Computed values

Al2GaAs2P [P3m1]; PET-MAD-S 1.6 (machine-learned potential); volume 22.1 Å³ per atom
Mg3CuCl8 [P2/m]; PBE+D3(BJ); energy of formation -1.61 eV per atom
Al6As3PSb2 [C2]; PET-OMat-S (machine-learned potential); energy of formation -0.36 eV per atom
Sc2GaN3 [P-3m1], Si substituting for Ga, 1 in 4; GGA-PBE; calculated widest gap near the Fermi level 0.540 eV; calculated gap between filled and empty levels 0.000 eV
MoSeTe [P-3m1], ultrathin sheet, N = 2 layers; GLLB-SC; mean electron mass 0.58 electron masses
TiSi, (100) film, about 7 Å thick; optB86b-vdW; work function 4.06 eV
Mo2NbTaSe8 [Pmm2]; GFN1-xTB (tight binding) (remark: doubtful: it relaxed to a cell whose proportions differ from the given one's by over 8%); volume 19.0 Å³ per atom
CuAl2 (001) surface [C2/m], 9.0 Å thick; GGA-PBEsol (remark: doubtful: it includes the strain energy of another functional's geometry); surface energy 0.89 J/m²